crystal, case, theory, remark, principal ²³Na hyperfine coupling constant (smallest in magnitude) [MHz], ²³Na HFC principal value Ai (middle in magnitude) [MHz], largest-magnitude principal value of the ²³Na hyperfine tensor [MHz]
tetragonal SrTiO3, "strontium-site sodium next to strontium-site sodium, charge -1, spin 1/2, about C1 symmetry, nucleus: Na with 8 O at 2.54 to 2.85 Å, part of the defect, 2.83 Å from the atom with the most spin", HSE06 hybrid DFT, this charge is never the stable one; some of the distortion may be the host's own; the isotropic part lacks core polarization, -0.55, -2.97, -2.98
zincite (ZnO), "oxygen-site vacancy next to zinc-site sodium, charge 0, spin 1/2, about Cs symmetry, nucleus: Na with 3 O at 2.16 to 2.18 Å, part of the defect, 3.27 Å from the atom with the most spin", HSE06 hybrid DFT, this charge is never the stable one; the isotropic part lacks core polarization, 42.6, 42.7, 58.6